DFT results

| crystal | space group | system | theory | remark | result |
|---|---|---|---|---|---|
| MnP-type iridium monosilicide | No. 62 | (001) in-plane biaxial strain of +1.5%, no out-of-plane cell relaxation | WC | - | electronic DOS in a window of about ±0.2 eV centered on the Fermi energy 0.485 states/eV per atom |
| LiAgAlInS4 | No. 82 | - | PET-OMat-S (machine-learned potential) | without LO-TO splitting | highest-frequency Γ mode without LO–TO splitting 412 cm-1 |
| Au5Co | No. 65 | - | MS-PBEl | - | magnetic moment 0.32 μB/atom |
| Cd2SnSSe2 | No. 164 | - | PET-MAD-S 1.6 (machine-learned potential) | - | C44 30.33 GPa; Voigt-Reuss-Hill Poisson ratio ν_VRH 0.312; longitudinal wave velocity of the polycrystalline aggregate 3.974 km/s; polycrystalline shear wave velocity 2.078 km/s; Debye temperature ΘD from the average sound velocity 242.2 K |